compound, symmetry, functional, remark, result
NiTi6P2, "P-62m, hexagonal", r²SCAN, -, C11 289 GPa; C12 101 GPa; C13 109 GPa; C33 225 GPa; C44 108 GPa
Sn2Ti3Mn3O16, "Cm, monoclinic", r²SCAN+U, -, C46 2.4 GPa
HfZrTi2N4, P2/m, r²SCAN, -, C44 194 GPa; C55 194 GPa; C66 176 GPa; C15 -34.5 GPa; C25 35.1 GPa; C35 7.5 GPa
C4H4BrN2NaO3, "C2/c, monoclinic", r²SCAN+rVV10, -, C11 49.3 GPa; C12 17.8 GPa; C13 22.0 GPa; C22 24.7 GPa; C23 13.8 GPa; C33 49.2 GPa
GaMnCu2Se4, "I-4, tetragonal", r²SCAN, -, C11 79.3 GPa; C12 57.8 GPa; C13 56.8 GPa; C33 85.8 GPa; C44 27.8 GPa; C66 29.2 GPa
BaCaSn, P4/nmm, r²SCAN, -, C11 56.5 GPa; C12 6.5 GPa; C13 20.7 GPa; C33 48.3 GPa; C44 14.6 GPa; C66 21.6 GPa
Ca3AsBr3, "Pm-3m, cubic", r²SCAN+rVV10, -, C11 95.6 GPa; C12 11.9 GPa; C44 19.4 GPa
Bi2B8O15, "P-1, triclinic", r²SCAN, -, C11 136 GPa; C12 32.1 GPa; C13 7.2 GPa; C22 147 GPa; C23 -1.2 GPa; C33 50.8 GPa
ZnTeO4, "Pnc2, orthorhombic", r²SCAN, -, C11 273 GPa; C12 105 GPa; C13 83.9 GPa; C22 249 GPa; C23 138 GPa; C33 291 GPa
Ga2Mo3VC2, "P3m1, trigonal", r²SCAN, -, C11 314 GPa; C12 92.3 GPa; C13 164 GPa; C33 314 GPa; C44 144 GPa; C14 -0.3 GPa
Ga3AuPd4Sr2, "P-4m2, tetragonal", r²SCAN, -, C11 108 GPa; C12 66.0 GPa; C13 87.5 GPa; C33 120 GPa; C44 20.0 GPa; C66 8.4 GPa
CaSb2, P21/m, r²SCAN+rVV10, -, C46 -0.5 GPa
AgSb2F12, "P-1, triclinic", r²SCAN+rVV10, -, C24 2.1 GPa; C25 -1.4 GPa; C26 0.8 GPa; C34 2.5 GPa; C35 -0.7 GPa; C36 -3.4 GPa
BiK2F5, "Pnma, orthorhombic", r²SCAN, -, C11 33.5 GPa; C12 17.3 GPa; C13 22.2 GPa; C22 68.0 GPa; C23 26.6 GPa; C33 50.3 GPa
HgH4TeO6, "Pna21, orthorhombic", r²SCAN+rVV10, -, C44 18.7 GPa; C55 28.1 GPa; C66 18.9 GPa
In5CuPtBa, "Imm2, orthorhombic", r²SCAN, -, C11 98.4 GPa; C12 48.2 GPa; C13 32.7 GPa; C22 120 GPa; C23 45.0 GPa; C33 95.2 GPa
C6H18B10O2, "P-1, triclinic", r²SCAN+rVV10, -, C44 6.8 GPa; C55 6.3 GPa; C66 8.4 GPa; C14 0.4 GPa; C15 0.8 GPa; C16 -0.9 GPa
HfCu2Sr2Se5, "C2/m, monoclinic", r²SCAN, -, C44 23.8 GPa; C55 24.9 GPa; C66 37.1 GPa; C15 1.0 GPa; C25 1.6 GPa; C35 -0.4 GPa
YKP4O12, "P21, monoclinic", r²SCAN, -, C46 -3.9 GPa
MnSi(BO3)2, R-3, r²SCAN+U, -, C11 442 GPa; C12 126 GPa; C13 88.6 GPa; C33 224 GPa; C44 55.9 GPa; C14 17.1 GPa
La6CO5, "C2/m, monoclinic", r²SCAN, -, C44 75.2 GPa; C55 75.6 GPa; C66 63.6 GPa; C15 -15.8 GPa; C25 15.6 GPa; C35 -0.4 GPa
Fe5O8, "C2/m, monoclinic", r²SCAN+U, -, C46 19.5 GPa
C10H24N2O4, "C2/m, monoclinic", r²SCAN+rVV10, elastically unstable, C44 2.6 GPa; C55 7.4 GPa; C66 -0.6 GPa; C15 -3.0 GPa; C25 -1.0 GPa; C35 0.4 GPa
Ru2ScB3, "Cmcm, orthorhombic", r²SCAN, -, C11 465 GPa; C12 171 GPa; C13 164 GPa; C22 417 GPa; C23 141 GPa; C33 493 GPa
Ir5Ni, "Pmmn, orthorhombic", r²SCAN, -, C44 140 GPa; C55 215 GPa; C66 239 GPa
Ba2Ni3O8, C2/m, r²SCAN+U, -, C44 58.5 GPa; C55 64.7 GPa; C66 13.1 GPa; C15 11.0 GPa; C25 4.1 GPa; C35 -1.5 GPa
Zn2Ag8Sc, "C2/m, monoclinic", r²SCAN, -, C11 157 GPa; C12 91.7 GPa; C13 59.5 GPa; C22 125 GPa; C23 96.0 GPa; C33 148 GPa
Ga3PtV12, "Pmmm, orthorhombic", r²SCAN, -, C11 288 GPa; C12 104 GPa; C13 96.7 GPa; C22 308 GPa; C23 85.4 GPa; C33 303 GPa
C5H11MnNO6, Cc, r²SCAN+U+rVV10, -, C46 -5.9 GPa
MgTiPd6, P4/mmm, r²SCAN, -, C11 208 GPa; C12 145 GPa; C13 140 GPa; C33 205 GPa; C44 91.4 GPa; C66 95.5 GPa
Ca2Ba3Si2N6, "C2/c, monoclinic", r²SCAN, -, C44 38.2 GPa; C55 31.3 GPa; C66 38.9 GPa; C15 2.8 GPa; C25 -9.2 GPa; C35 5.8 GPa
Zn7Au4La3, "C2/m, monoclinic", r²SCAN, -, C11 135 GPa; C12 62.8 GPa; C13 59.5 GPa; C22 139 GPa; C23 77.0 GPa; C33 117 GPa